Crystal	Space group	System	Method	Remark	Result
La₈OPd₂S₃Se₂	C2/m, monoclinic	-	PBEsol	-	mass density 6.675 g/cm3; mean distance to the closest neighbouring atom 2.833 Å; lattice parameter a 14.35 Å; cell length b 8.107 Å; c-axis lattice parameter 8.315 Å; lattice angle β of the conventional cell 124.9 deg
AgAl₂PtTi₂	P6̄m2, hexagonal	-	PET-OMat-S (machine-learned potential)	without LO-TO splitting	highest-frequency Γ mode without LO–TO splitting 317 1/cm
L21 Fe₂MnSi	-	Mn-site Sb (Sb_Mn), on 1 of 8 sublattice sites	PBEsol	-	electronic DOS in a window of about ±0.4 eV centered on the Fermi energy 0.753 states/eV per atom; spin polarisation of the electronic states near the Fermi level 81.80 %; total spin moment per cell 22 μ_B; maximum atom-resolved spin moment 2.544 μ_B
Al₄AuLa₂Pt₃	P4̄m2, tetragonal	-	r2SCAN	-	electronic DOS in a window of about ±0.4 eV centered on the Fermi energy 0.640 states/eV per atom
Bi₂Cl₇Tl	P1̄, triclinic	neutral Tl vacancy (V_Tl), vs. pure elements, 40 atoms/cell	LDA	doubtful: it includes the strain energy of another functional's geometry	defect formation enthalpy ΔHf 3.4 eV
FeLiO₃	P1, triclinic	neutral O vacancy (V_O) (site 6 of 6), cell size N_atoms = 30	r2SCAN	not the ground state	total spin moment per cell 18 μ_B; maximum atom-resolved spin moment 2.904 μ_B
La4GaSn3	Pmm2	Pb substituting for Sn (site 2 of 3), 1 in 12	r2SCAN+SOC	doubtful: it includes the strain energy of another functional's geometry	substitution energy 0.3 eV
InLaPdPt	-	thin film exposing the (101̄0) face, ~8 Å thick	r2SCAN	-	electronic DOS in a window of about ±0.2 eV centered on the Fermi energy 0.552 states/eV per atom
CuMnTi₄	P4/mmm, tetragonal	Ti-site Hf (Hf_Ti) (13-fold site), on 1 of 16 sublattice sites	PBEsol	-	electronic DOS in a window of about ±0.4 eV centered on the Fermi energy 1.308 states/eV per atom
(100)-oriented Ni₆PtZn₂ surface	C2/m, monoclinic	t_film = 3.8 Å	r2SCAN	-	electron work function 4.2 eV
BaGeMg₄Si₂	P4/mmm, tetragonal	neutral Mg-on-Si antisite (Mg_Si), cell size N_atoms = 32	HSE06	-	electronic DOS in a window of about ±0.4 eV centered on the Fermi energy 0.156 states/eV per atom
Te₂W	-	Te-site Se (Se_Te) in a sheet, 7.14% Se doping	LDA	doubtful	ionization potential (IP) 5.0 eV